| crystal | system | functional | Ru 3d5/2 BE (vs. E_F, one-point calibration to experiment) [eV] | XPS chemical shift of Ru 3d5/2 from the substrate component [eV] |
|---|---|---|---|---|
| bare Ru(0001) | surface Ru atom (bonded to 9 Ru, and to O of the adsorbate; level with the adsorbate-free surface's top heavy atom; one of 2 alike) beside intact adsorbed acetone, coverage 0.99 per nm² | RPBE ΔSCF on r2SCAN+rVV10 geometries | 279.72 | -0.28 |